AgBiMo2O8 [#82]; PBEsol+U (remark: doubtful); orientationally averaged effective hole mass (harmonic average) 7.180 m_e
GeSn3O8 [P2/m]; DFT (PBEsol); lattice parameter along the a axis 4.672 Å; cell parameter along the b axis 3.141 Å; lattice constant c 9.382 Å
Nb2SC MAX phase, point defect B_{C}, 1 in 8; MACE-MPA-0 (machine-learned potential); substitutional energy -0.44 eV
Pd5Ni [P-3m1], Cd substituting for Pd (site 1 of 3), 1 in 20; DFT (PBE); density of states within about 0.4 eV of the Fermi energy 1.365 states/eV per atom; spin polarisation near the Fermi level -36.28 %; largest local spin magnetic moment μ_spin 0.951 Bohr magnetons
CoNiCu [P3m1]; EAM (force field) (remark: without LO-TO splitting); highest optical phonon frequency at Γ 271 1/cm
γ-CuCl; HSE03; theoretical bandgap 2.08 eV; vs observed: band gap 3.31 eV
GaS [#186]; DFT (LDA); electron band mass 0.45 m_e
GaAl3PSb3(010) [#8], 4.2 Å film; PW91; electron affinity 3.54 eV